Computed values

BaAgBi intermetallic in P-6m2, no. 187, neutral Kr in an interstitial position (Krᵢ), 24-atom cell; r2SCAN meta-GGA; density of electronic states g(E) within roughly 0.4 eV on either side of the Fermi level 0.167 states/eV per atom
NbW₃Se₄Te₄ in P3m1, no. 156; rVV10 (remark: doubtful); density of electronic states g(E) within roughly 0.4 eV on either side of the Fermi level 0.291 states/eV per atom
titanium niobium nitride (Ti₃NbN₄) in Pm-3m, no. 221, vanadium substituting for Nb, 1 in 4; r2SCAN+D3(BJ); density of electronic states g(E) within roughly 0.4 eV on either side of the Fermi level 0.456 states/eV per atom
Ni₄Ag₃In₃ intermetallic in P-3m1, no. 164, Ga substituting for In (Ga_In) (11-fold site), 1 in 9; SCAN+rVV10; density of electronic states g(E) within roughly 0.4 eV on either side of the Fermi level 0.552 states/eV per atom
MgCuSiO₄ in Imma, no. 74; SOGGA; density of electronic states g(E) within roughly 0.4 eV on either side of the Fermi level 0.383 states/eV per atom; spin polarization around the Fermi energy -69.98 %; maximum local spin moment 0.584 Bohr magnetons
AlB2-type VB₂; rMS-RPBEl; density of electronic states g(E) within roughly 0.4 eV on either side of the Fermi level 0.375 states/eV per atom
zirconium tungsten molybdenum sulfide (Zr₂WMoS₈) in Pmm2, no. 25; HISS; density of electronic states g(E) within roughly 0.4 eV on either side of the Fermi level 0.288 states/eV per atom
Mg₃Rh₃In intermetallic in R-3m, no. 166, Cu substituting for Rh (Cu_Rh), 1 in 12; r2SCAN meta-GGA; density of electronic states g(E) within roughly 0.4 eV on either side of the Fermi level 0.273 states/eV per atom
RhCo₃ intermetallic in Pm-3m, no. 221, Au substituting for Rh (Au_Rh), 1 in 8; r2SCAN meta-GGA; density of electronic states g(E) within roughly 0.4 eV on either side of the Fermi level 0.773 states/eV per atom; spin polarization around the Fermi energy -64.54 %; maximum local spin moment 2.098 Bohr magnetons
Nb₉Pd₂₅Au₂ intermetallic in C2, no. 5, far pair; r2SCAN meta-GGA; density of electronic states g(E) within roughly 0.4 eV on either side of the Fermi level 0.497 states/eV per atom
indium bismuth telluride (InBi₄Te₇) in P-3m1, no. 164; r2SCAN+D3(BJ); density of electronic states g(E) within roughly 0.4 eV on either side of the Fermi level 0.209 states/eV per atom
BaIrGa₆ intermetallic in P4/mmm, no. 123, La substituting for Ba (La_Ba), 1 in 4; rMS-RPBEl; density of electronic states g(E) within roughly 0.4 eV on either side of the Fermi level 0.377 states/eV per atom
ZrPdZn₁₁ intermetallic in P-1, no. 2; r2SCAN meta-GGA; density of electronic states g(E) within roughly 0.4 eV on either side of the Fermi level 0.288 states/eV per atom
Nb₂CSe₂, two-dimensional (2D) nanosheet; HISS; density of electronic states g(E) within roughly 0.4 eV on either side of the Fermi level 0.181 states/eV per atom
Ba2AuCu3As4 in C222, P substituting for As (site 1 of 3), 1 in 12; GAM; density of electronic states g(E) within roughly 0.4 eV on either side of the Fermi level 0.371 states/eV per atom
TiTaNb in P3m1, Sc substituting for Ti, 1 in 9; r2SCAN meta-GGA; density of electronic states g(E) within roughly 0.4 eV on either side of the Fermi level 1.336 states/eV per atom
Fe₇Rh intermetallic in R-3m, no. 166, neutral Fe vacancy (V_Fe) (next to 13 Fe and 1 Rh), 32-atom cell; DFT (PBEsol); density of electronic states g(E) within roughly 0.4 eV on either side of the Fermi level 0.993 states/eV per atom; spin polarization around the Fermi energy 8.29 %; net magnetic moment of the simulation cell (spin only) 67.6 Bohr magnetons; maximum local spin moment 2.586 Bohr magnetons
RuCu3Al6 in P3m1, Cd substituting for Al (site 1 of 6), 1 in 18; OFR2; density of electronic states g(E) within roughly 0.4 eV on either side of the Fermi level 0.234 states/eV per atom
Ti₂FeIr intermetallic in P4/mmm, no. 123, neutral Fe vacancy (V_Fe), 32-atom cell; r2SCAN meta-GGA; density of electronic states g(E) within roughly 0.4 eV on either side of the Fermi level 0.581 states/eV per atom; spin polarization around the Fermi energy 22.93 %; net magnetic moment of the simulation cell (spin only) 3.143 Bohr magnetons; maximum local spin moment 1.814 Bohr magnetons
Cu7Zn in Fm-3m, Au substituting for Zn, 1 in 4; BLYP; density of electronic states g(E) within roughly 0.4 eV on either side of the Fermi level 0.283 states/eV per atom
Sc3AsS2 in Immm; DFT (PBEsol); density of electronic states g(E) within roughly 0.4 eV on either side of the Fermi level 0.435 states/eV per atom
Pt₃Pd₂Zn₄ intermetallic in P-3m1, no. 164; DFT-LDA; density of electronic states g(E) within roughly 0.4 eV on either side of the Fermi level 0.308 states/eV per atom
palladium telluride (Pd₂₀Te₇) in R-3, no. 148, Sn substituting for Pd (Sn_Pd) (site 1 of 4), 1 in 20; vdW-DF3-opt2; density of electronic states g(E) within roughly 0.4 eV on either side of the Fermi level 0.501 states/eV per atom
La2AuGa7 in P-4m2, neutral He interstitial, 30-atom cell; r2SCAN+D4; density of electronic states g(E) within roughly 0.4 eV on either side of the Fermi level 0.266 states/eV per atom